Simulation summary

B2 ZrCo in Pm-3m, (110) surface, 13.3 Å film by EAM (force field) (remark: not the ground state) → γ_surf 2.0 J m-2
Ca2LaTaO6 in C2/m, (010) surface, 11.7 Å film by vdW-DF-C09 (remark: doubtful: it includes the strain energy of another functional's geometry) → γ_surf 1.2 J m-2
tetragonal Fe5Ta4Sc in P4/mmm, (110)-oriented surface, slab thickness = 8.6 Å by GGA-PBEsol → γ_surf 2.5 J m-2
NbCu2Zn3 in P4/mmm, (110) surface, 8.0 Å film by HSE (remark: doubtful: it includes the strain energy of another functional's geometry) → γ_surf 1.6 J m-2